First-principles data

SrZnO2 in Pna21; vdW-DF-cx; conduction-band effective mass 0.34 m_0
MnHf3N in Cmcm; PBEsol+DMFT; maximum long-time d-shell magnetic moment in the paramagnetic phase 0.678 μB; maximum instantaneous local moment of a d shell 2.082 μB; QP mass enhancement 1.260
GeSiCSn in Pmm2, (100) surface, 12.6 Å film; PET-MAD-S 1.6 (machine-learned potential); surface energy γ 0.90 J/m^2
ordered CoNiGe0.5Si1.5 in Pm, Ir on the Co site (Ir_Co) (10-fold site), 1-in-8 replacement; HSE12s; D(E) averaged from about 0.4 eV below to about 0.4 eV above EF 0.172 states/eV per atom
ordered W0.5Mo0.5S1.5Se0.5 in P-3m1, P on the Se site (P_Se), 1-in-6 replacement; rVV10 (remark: doubtful); net spin magnetic moment per cell 0.362 μB; largest single-site spin moment (m_max) 0.058 μB
Cu3MgCa2As4 in C222, Co on the Cu site (Co_Cu) (4-fold site), 1-in-9 replacement; hybrid DFT (HSE06); D(E) averaged from about 0.4 eV below to about 0.4 eV above EF 0.090 states/eV per atom; spin polarisation near the Fermi level -6.55 %; net spin magnetic moment per cell 1.984 μB; largest single-site spin moment (m_max) 1.907 μB
CaBa2GeTe4 in P2/m; DFT (r2SCAN); average volume per atom 36.6 A^3/atom
CsLuTe2 in R-3m, (11-20) surface, 6.6 Å film; DFT (r2SCAN); surface energy γ 0.45 J/m^2
GaCdInF6 in P312; r2SCAN50; calculated largest gap near EF 6.329 eV; calculated E_gap (HOMO-LUMO) 6.329 eV
Zn6AgCuMg in Cm; DFT (r2SCAN); D(E) averaged from about 0.4 eV below to about 0.4 eV above EF 0.256 states/eV per atom
ScAlGe in C2/m, (100) surface, 12.3 Å film; DFT (r2SCAN); surface energy γ 1.04 J/m^2
Pt2Mo(100) slab in Immm, d_slab = 8.2 Å; DFT (r2SCAN); nearest-neighbor distance averaged over all atoms 2.602 Å; separation of the film's two opposite outermost atomic planes 6.806 Å; minimum nearest-neighbour distance 2.439 Å